Hg2Cr2O8·H2O (space group C2/c)
functional: r2SCAN+rVV10
nearest neighbours (O–H): 0.97 Å
nearest neighbours (Cr–O): 1.60 Å
nearest neighbours (Hg–O): 2.07 Å

AgGaAl (space group I4mm)
functional: r²SCAN
unscreened plasma energy of free electrons: 9.47 eV
least unscreened plasma energy over polarisations: 8.47 eV
lowest plasmon: 13.69 eV
plasmonic quality −ε1/ε2 at 633 nm: 1.4
sunlight absorbed by an opaque piece: 16 %
daylight through a 10 nm film: 14 %

NbMoPt14 (space group P4/mmm, no. 123)
functional: r²SCAN
resistivity times mean free path along worst axis: 19.8 ×10⁻¹⁶ Ω m²

Sc4Bi2O (space group I4/mmm, no. 139)
functional: r²SCAN
elastic constant (C11): 180 GPa
elastic constant (C12): 57.9 GPa
elastic constant (C13): 58.7 GPa
elastic constant (C33): 76.9 GPa
elastic constant (C44): 31.4 GPa
elastic constant (C66): 67.7 GPa

BiPtScO6 (space group P42nm, no. 102)
functional: r²SCAN
bulk modulus: 188 GPa

TlPuTeO6 (space group Ima2, no. 46)
functional: r2SCAN+U
volume: 17 Å³ per atom

Ta4GaSi (space group P4/mcc, no. 124)
functional: r²SCAN
mean Bader charge (Ta): 0.64 e
mean Bader charge (Ga): -1.14 e
mean Bader charge (Si): -1.41 e

La6RhAl2 (space group P-62m, no. 189)
functional: r²SCAN
states at the Fermi level per eV per atom of its element (La 5d): 1.24
states at the Fermi level per eV per atom of its element (La 4f): 0.13
states at the Fermi level per eV per atom of its element (Rh 4d): 0.24
states at the Fermi level per eV per atom of its element (Al 3p): 0.59

LiGaSnSe4 (space group I-4)
functional: r2SCAN+rVV10
quadrupole coupling size (Ga): 6.74 MHz
highest NQR line (Ga): 3.37 MHz
field gradient Vzz (Sn): -0.28 ×10²¹ V/m²
field gradient's asymmetry (Sn): 0.00
field gradient Vzz (Se): -31.0 ×10²¹ V/m²
field gradient's asymmetry (Se): 0.78

Ni5O6 (space group C2/m, no. 12)
functional: r2SCAN+U shifted to the HSE06 gap
refractive index at long wavelengths: 2.67
electronic permittivity: 7.14
refractive index at 589 nm: 3.50
birefringence at long wavelengths: 0.534
birefringence at 589 nm: 1.615
onset of direct absorption at 1 per μm: 1.94 eV

Zr5AuIn4 (space group P4/mmm, no. 123)
functional: r²SCAN
electrons per atom (filled shells, In 5p): 2.3
band centre from the Fermi level (filled shells, In 5p): -2.80 eV

La2Mg2Ni15 (space group R-3m, no. 166)
functional: r2SCAN + spin-orbit coupling
magnetic anisotropy constant: 0.38 MJ/m³
magnetic anisotropy energy: 0.040 meV per magnetic atom
magnetic anisotropy field: 3.9 T
magnetic hardness parameter: 2.85
bound on the energy product: 12 kJ/m³
spin magnetisation: 0.24 T